First-principles data

With r²SCAN, we obtain for La2MnPt4Sn3 (P-4m2) a mass per unit volume of 11 g/cm3.

With r²SCAN, we obtain for MgNiSn3 (Cmmm) a mass per unit volume of 6.30 g/cm3.

With r²SCAN, we obtain for O9P3Sn (P-6c2) a mass per unit volume of 2.92 g/cm3.

Calculations on BiSnTi6 (Amm2) with r²SCAN yield a mass per unit volume of 6.96 g/cm3.

With r²SCAN, we obtain for CuSb2Sc (P4/nmm) a mass per unit volume of 6.97 g/cm3.

Calculations on Ca2CoGa3 (P63/mmc) with r²SCAN yield a mass per unit volume of 5.15 g/cm3.

Calculations on Ge3Mn3O15Sr4 (P63/m) with r²SCAN+U yield a mass per unit volume of 4.82 g/cm3.

With r²SCAN, we obtain for Sr2RhAg3Sn4 (P-4m2) a mass per unit volume of 7.23 g/cm3.